DFT results

aqueous-phase [Ce(H2PO4)3(H2O)6], tricapped trigonal prismatic, doublet, ligand bound by 3 phosphoryl O, protonated at phosphoryl O ×6; ligand, in any protonation state: phosphate
functional: ωB97M-V/SMD//B3LYP-D4 with no outer waters
lowest Wiberg bond order from cerium to the ligand's P-bound O: 0.38
largest Ce–O(phosphoryl) Wiberg bond index of the ligand: 0.43
lowest Ce–O(H2O) WBI: 0.21
maximum Ce–OH₂ Wiberg bond index: 0.28